Calculations on an extra Ag atom in amorphous Al2O3 (charge +1, mean over cells' lowest sites) with r2SCAN (remark: this method missed its lab check; a learned potential made the glass) yield a nearest-neighbor distance of Ag of 2.29 Å.